DFT results

We ran r2SCAN meta-GGA on CoAg2Cu3Sn6 (P3m1) and found that its DOS near EF (about ±0.4 eV) is 0.409 states/eV per atom.